HSE gives a free-standing 2H-MoS2 monolayer containing O_S next to V_S in the opposite S sublayer (remark: a charge is only barely stable) a favoured charge state q for E_F in the middle of the gap of 0.00 e, a highest stable charge state of 1 e and a lowest accessible stable charge state q of -1 e.

rev-vdW-DF2 gives a vacancy of S in free-standing monolayer WS2 (2H) under 2% biaxial tension a favoured charge state q for E_F in the middle of the gap of 0.00 e.

dielectric-dependent range-separated hybrid r2SCAN gives free-standing 2H-WSe2 monolayer with Pb at the Se site a favoured charge state q for E_F in the middle of the gap of 0.00 e, a highest stable charge state of 1 e and a lowest accessible stable charge state q of -1 e.

r2SCAN+rVV10 gives N-site Cl substitutional in a freestanding hexagonal BN sheet (remark: a further charge may be stable) a favoured charge state q for E_F in the middle of the gap of 0.00 e.